1. Cl at the (20-21)[1-210] symmetric tilt grain boundary of hcp Ru, area per solute atom of 0.72 nm²: r2SCAN (remark: this method missed its lab check) ΔE_seg for the most stable segregation site, bulk Ru substitutional reference (negative = attractive) -1.48 eV